Calculated properties

[HSE06 on r2SCAN geometries] amorphous InGaZnO4 of low density (5.53 g/cm³), O atom (neighbours Ga at 1.89 Å (which has 4 O), Zn at 1.89 Å (3 O), Zn at 2.08 Å (4 O), In at 2.28 Å (5 O); 2.64 Å from the defect) at an O vacancy holding one H (charge +1; as H on metal; the missing O was bonded to 2 In and 1 Zn; nearest metals In at 2.1 Å, In at 2.1 Å, Zn at 2.7 Å, Zn at 3.6 Å and Zn at 3.6 Å) (remark: such values missed their lab check; a learned potential made the glass): quadrupole coupling C_Q of ¹⁷O = 2.31 MHz, field-gradient asymmetry η = 0.72
[HSE06 on r2SCAN geometries] non-crystalline In–Ga–Zn oxide with [In]:[Ga]:[Zn] = 5:1:6, O atom (bonded to 2 In and 2 Zn at 1.97 to 2.12 Å), quenched sample no. 3, free of defects (remark: such values missed their lab check; a learned potential made the glass): quadrupole coupling C_Q of ¹⁷O = -3.23 MHz
[r²SCAN] non-crystalline In–Ga–Zn oxide with [In]:[Ga]:[Zn] = 2:2:1, O atom (bonded to 2 In and 2 Ga; 3.57 Å from the defect) at interstitial H (charge +1; as a hydroxyl; nearest metals Ga at 2.4 Å, In at 2.6 Å, In at 2.7 Å, In at 3.0 Å and Ga at 3.3 Å) (remark: such values missed their lab check; a learned potential made the glass; includes a lasting rearrangement of the glass): quadrupole coupling C_Q of ¹⁷O = 3.21 MHz, field-gradient asymmetry η = 0.54
[LAK on r2SCAN geometries] amorphous indium gallium oxide with an atomic In:Ga ratio of 1:1, O atom (bonded to 1 In and 2 Ga; 2.89 Å from the defect) at an O vacancy holding one H (charge +1; as H on metal; the missing O was bonded to 3 In and 1 Ga; nearest metals Ga at 1.8 Å, In at 2.3 Å, In at 2.4 Å, Ga at 3.2 Å and In at 3.3 Å) (remark: such values missed their lab check; a learned potential made the glass): quadrupole coupling C_Q of ¹⁷O = 3.32 MHz
[LAK on r2SCAN geometries] non-crystalline In–Ga–Zn oxide with [In]:[Ga]:[Zn] = 1:3:2, O atom (neighbours Ga at 1.80 Å (which has 4 O), Ga at 1.83 Å (4 O), Ga at 2.01 Å (5 O); 2.87 Å from the defect) at an O vacancy holding two H (charge 0; as two H on metals; the missing O was bonded to 2 Ga and 1 Zn; nearest metals Ga at 1.9 Å, Ga at 2.0 Å, Zn at 2.2 Å, Ga at 3.1 Å and Ga at 3.2 Å) (remark: such values missed their lab check; a learned potential made the glass): quadrupole coupling C_Q of ¹⁷O = 4.56 MHz, field-gradient asymmetry η = 0.21
[HSE06 on r2SCAN geometries] non-crystalline In–Ga–Zn oxide with [In]:[Ga]:[Zn] = 1:1:4, O atom (bonded to 1 In and 3 Zn; 2.73 Å from the defect) at interstitial H (charge -1; as H on metal; nearest metals Ga at 1.6 Å, In at 2.2 Å, Zn at 2.5 Å, In at 3.4 Å and Ga at 3.5 Å) (remark: such values missed their lab check; a learned potential made the glass; usually not the lowest form at this charge; includes a lasting rearrangement of the glass): quadrupole coupling C_Q of ¹⁷O = -2.19 MHz
[LAK on r2SCAN geometries] non-crystalline In–Ga–Zn oxide with [In]:[Ga]:[Zn] = 1:1:2, O atom (bonded to 2 In and 2 Zn; 3.69 Å from the defect) at interstitial H (charge +1; as a hydroxyl; nearest metals Zn at 2.3 Å, In at 2.6 Å, In at 2.8 Å, Ga at 2.8 Å and Zn at 3.3 Å) (remark: such values missed their lab check; a learned potential made the glass; the sign means little, as η is near 1): quadrupole coupling C_Q of ¹⁷O = -1.78 MHz
[HSE06 on r2SCAN geometries] non-crystalline In–Ga–Zn oxide with [In]:[Ga]:[Zn] = 3:1:1, O atom (bonded to 4 In; 3.75 Å from the defect) at an O vacancy (charge 0; the missing O was bonded to 2 In and 1 Zn; nearest metals In at 2.0 Å, Zn at 2.1 Å, In at 2.6 Å, In at 2.7 Å and Ga at 3.4 Å) (remark: such values missed their lab check; a learned potential made the glass; it may ionize in a larger cell): quadrupole coupling C_Q of ¹⁷O = -2.79 MHz